DFT results

* CsCl-type LiPd (Pm$\bar{3}$m), +2% equibiaxial strain in (111): LDA calculated band gap 0.00 eV
* BFCl2 (Cmcm), at 1.5 GPa: HSE06+D3 calculated band gap 6.75 eV
* Ca$_3$Sn$_2$PbSe$_6$ (C2/m): PBEsol heat of formation -1.26 eV atom⁻¹
* Ba$_2$AlSi$_3$ (Imm2): PBEsol lowest Γ-point phonon frequency excluding acoustic modes (imaginary reported as negative) 94.46 cm-1
* VHf2S3Se3 (P3m1): rVV10 (remark: without LO-TO splitting) top zone-centre optical mode 323 cm-1
* SrPb$_5$S$_6$ (C2/m): PBEsol electron effective mass 0.21 m₀
* CaCu$_2$As$_2$ (P$\bar{3}$m1): HSE06 heat of formation -0.44 eV atom⁻¹
* PbBrI (P2$_1$/m): r2SCAN+rVV10 calculated minimum direct energy gap 2.798 eV
* Ta (Im-3m), +2% uniaxial strain along [001]: AM05 density of states N(E) averaged over approximately E$_F$ ± 0.2 eV 1.363 states/eV per atom, mean Fermi speed 5.845 10⁵ m/s, ħω_p (directional average) 8.784 eV, in-plane Drude plasma frequency 8.886 eV, ħω_p,c 8.576 eV, directionally averaged resistivity–mean free path product 4.271 10⁻¹⁶ Ω m² [expt.: unstrained Ta (Im-3m): plasma energy 6.2 eV]
* Si3GeS4 (Cm): rVV10 mean Si–neighbor distance (4 nearest neighbors) 2.294 Å, mean Ge–neighbor distance (4 nearest neighbors) 2.366 Å
* MgAl$_2$SiO$_6$ (R$\bar{3}$): MACE-MPA-0 (machine-learned potential) lowest Γ-point phonon frequency excluding acoustic modes (imaginary reported as negative) 231.7 cm-1
* Ba2SrSi6 (R-3): LDA bulk elastic modulus 61 GPa